Simulation summary

We ran r²SCAN+rVV10 on CsNa5Bi2 (space group Immm) and found that its V/N is 39.7 Å3/atom.